Hf on Ru's site in amorphous Ru72B28, mean over sites | RPBE on r²SCAN geometries (remark: the same calculation in r2SCAN missed its lab check; a learned potential made the glass; some hops differ from the host atom's; only 1 site gave a value; sites were chosen for an easy hop of the host's atom) | activation energy of the vacancy hop relative to Ru's own (barrier difference less binding) -1.39 eV